PBEsol gives the band of the bend of OH bonded to Si (the higher in wavenumber of 2 such; one mode per cell) at the reacting site after the step O-H* + SiMe3(OMe) → O-SiMe2(OMe)* + CH4 on low-cristobalite SiO2(101) (single-silanol coverage: 4.9 nm⁻²) (in-plane cell area of 1.6 nm²) (remark: not checked against measurements; the product may have lower forms; rough, from few k-points) an I_IR per cell (in-plane, x + y) of 110 km/mol.